First-principles data

Calculations on hexagonal SrCuBi (P6_3/mmc) with r2SCAN+rVV10 yield a lattice vibrational free energy at 50 K of 18 meV/atom, a lattice vibrational free energy at 100 K of 10 meV/atom, a lattice vibrational free energy at 200 K of -19 meV/atom, a lattice vibrational free energy at 298 K of -61 meV/atom, a lattice vibrational free energy at 600 K of -232 meV/atom and a lattice vibrational free energy at 1000 K of -520 meV/atom.
With HSE06 + SOC, we obtain for positive charge carriers (holes) in orthorhombic AlPSe2S2 (P222) a Seebeck coefficient at room temperature and a carrier concentration of 1e+18 cm⁻³ of 556 uV/K, a Seebeck coefficient at room temperature and a carrier concentration of 1e+19 cm⁻³ of 359 uV/K, a Seebeck coefficient at room temperature and a carrier concentration of 1e+20 cm⁻³ of 176 uV/K and a Seebeck coefficient at room temperature and a carrier concentration of 1e+21 cm⁻³ of 42 uV/K.
Calculations on electrons in the conduction band of orthorhombic Ga4SnO7 (Pmn2_1) with r2SCAN + SOC yield a Seebeck coefficient at room temperature and a carrier concentration of 1e+18 cm⁻³ of -466 uV/K, a Seebeck coefficient at room temperature and a carrier concentration of 1e+19 cm⁻³ of -272 uV/K, a Seebeck coefficient at room temperature and a carrier concentration of 1e+20 cm⁻³ of -102 uV/K and a Seebeck coefficient at room temperature and a carrier concentration of 1e+21 cm⁻³ of -26 uV/K.
With r2SCAN meta-GGA, we obtain for monoclinic Ti(CO3)2 (P2_1/c) a phonon cut-off frequency ν_max of 1660 cm^-1, a highest LO phonon frequency at Γ of 1655 cm^-1, a mean phonon frequency of 600 cm^-1, a θD (from mean phonon frequency) of 1151 K, a width of the widest forbidden frequency range between phonon bands of 340 cm^-1 and a vibrational zero-point energy of 111.6 meV/atom.